Simulation summary

r²SCAN+rVV10 gives an adatom of Cl on free-standing monolayer WSe2 (2H) under 2% biaxial compression a most stable charge state for E$_{F}$ at midgap of -1 e.